Calculations on Cd3Se2SnTe2 (R3m, rhombohedral) with PET-MAD-S 1.6 (machine-learned potential) yield a ΔHf of -0.47 eV/atom.